## GeSc2SeTe3 (Imm2, #44), uniaxial ε_[010] = +1.6%, ε⊥ = 0
DFT-r2SCAN results
remark: doubtful
shortest distance from Ge to its first shell of neighbours: 2.832 Å
longest distance from Ge to its first shell of neighbours: 3.100 Å

## ZrTi3Si3Ge (Pm, #6)
DFT-PBE results
shortest distance from Ge to its first shell of neighbours: 2.521 Å
longest distance from Ge to its first shell of neighbours: 2.841 Å

## Pd4SiGe3 (Pm, #6)
DFT-r2SCAN results
shortest distance from Ge to its first shell of neighbours: 2.498 Å
longest distance from Ge to its first shell of neighbours: 2.912 Å

## Ge3Si (C2/m, #12)
DFT-PBEsol results
shortest distance from Ge to its first shell of neighbours: 2.409 Å
longest distance from Ge to its first shell of neighbours: 2.466 Å

## GeSi2O6 (C222), -0.8% uniaxial strain along [001]
DFT-PBEsol results
remark: doubtful
shortest distance from Ge to its first shell of neighbours: 1.748 Å
longest distance from Ge to its first shell of neighbours: 1.748 Å

## Ti4GeSi7 (C2, #5)
DFT-PBE results
shortest distance from Ge to its first shell of neighbours: 2.587 Å
longest distance from Ge to its first shell of neighbours: 2.815 Å

## IrNi3GeSi3 (Pm, #6)
DFT-PBEsol results
shortest distance from Ge to its first shell of neighbours: 2.310 Å
longest distance from Ge to its first shell of neighbours: 2.753 Å

## Ge4S2SeTe (Cm, #8)
DFT-PBEsol results
shortest distance from Ge to its first shell of neighbours: 2.457 Å
longest distance from Ge to its first shell of neighbours: 3.056 Å

## Ba2PbGeF12 (C2/m, #12)
DFT-PBEsol results
shortest distance from Ge to its first shell of neighbours: 1.813 Å
longest distance from Ge to its first shell of neighbours: 1.829 Å

## K2Ge2Se5 (P2_1/m, #11)
DFT-PBE results
shortest distance from Ge to its first shell of neighbours: 2.303 Å
longest distance from Ge to its first shell of neighbours: 2.425 Å

## SnGeO4 (P2_1/c, #14)
DFT-PBEsol results
shortest distance from Ge to its first shell of neighbours: 1.870 Å
longest distance from Ge to its first shell of neighbours: 1.954 Å

## Ge4SSe3 (Pm, #6)
rev-vdW-DF2 results
shortest distance from Ge to its first shell of neighbours: 2.433 Å
longest distance from Ge to its first shell of neighbours: 2.600 Å

## ZrSi5C3Ge3 (Pm, #6)
DFT-PBEsol results
shortest distance from Ge to its first shell of neighbours: 2.388 Å
longest distance from Ge to its first shell of neighbours: 3.022 Å

## Zn3Al2Ge3N8 (Pm, #6)
DFT-PBEsol results
shortest distance from Ge to its first shell of neighbours: 1.768 Å
longest distance from Ge to its first shell of neighbours: 1.988 Å

## Co4GeSi3 (P2_1, #4)
DFT-PBEsol results
shortest distance from Ge to its first shell of neighbours: 2.335 Å
longest distance from Ge to its first shell of neighbours: 2.802 Å

## Ge2SiN4 (P21/m)
DFT (LDA) results
shortest distance from Ge to its first shell of neighbours: 1.815 Å
longest distance from Ge to its first shell of neighbours: 1.845 Å